DFT results

Compound; Space group; Method; Formation energy [eV/atom]
ordered Cs0.25K0.75Br; Im-3m; PBE; -1.76